Computed values

B20 RuGe (uniaxially strained by -2% along [001]) was studied in r2SCAN, where its cell volume per atom equals 14.2 A^3/atom.

ScInN in R-3m, no. 166 was studied in HSE06, where its density of states within about 0.2 eV of the Fermi energy equals 0.262 states/eV per atom.

Within PBEsol, MgGa2Te2Se2 in C2, no. 5 is found to have a ΔEf of -0.59 eV per atom.

InYAl4 in P-3m1, no. 164 was studied in WC, where its density of states within about 0.4 eV of the Fermi energy equals 0.504 states/eV per atom.

Mg2PbSiSb4 in I-4, no. 82 (biaxial ε∥ = +0.8%, (001) plane) was studied in HSE12, where its computed smallest direct gap equals 1.049 eV, its strain energy per atom equals 0.690 meV atom⁻¹ and its average of the two in-plane principal stresses (tension taken as positive) equals 0.424 GPa.

Ca4AuCu in I422, no. 97 was studied in PBEsol, where its elastic stiffness constant C33 equals 48.71 GPa, its elastic stiffness constant C44 equals 12.47 GPa, its Poisson's ratio νH in the Hill approximation equals 0.312, its longitudinal wave speed cL in a polycrystal equals 3.649 km s⁻¹, its polycrystalline transverse sound velocity equals 1.908 km s⁻¹ and its elastic Debye temperature θD equals 209.5 K.

Sc2InAl2N5 in R-3m was studied in r2SCAN (remark: without LO-TO splitting), where its top zone-centre optical mode equals 734 cm^-1.

Hg2SiGeP4 in I-4, no. 82 was studied in LDA, where its cell volume per atom equals 20.9 A^3/atom.

LiNbOsSi in F-43m, no. 216 was studied in PBEsol, where its longitudinal wave speed cL in a polycrystal equals 5.915 km s⁻¹, its polycrystalline transverse sound velocity equals 3.198 km s⁻¹ and its elastic Debye temperature θD equals 445.1 K.

Within rev-vdW-DF2, MoRh in Cmmm, no. 65 is found to have a density of states within about 0.4 eV of the Fermi energy of 0.657 states/eV per atom.

Ag2CdGeS3Se in Cm, no. 8 was studied in PBEsol, where its lowest optical-branch frequency at the BZ center (negative for an imaginary mode) equals 31.37 cm^-1.

Ba2CN2BrI in Cm, no. 8 (6 GPa) was studied in r2SCAN, where its a equals 10.60 Å, its b-axis lattice constant equals 4.638 Å, its lattice constant c equals 7.086 Å, its theoretical density equals 5.003 g/cm3, its mean NN distance equals 2.221 Å and its minimum first-shell distance around Br equals 3.263 Å.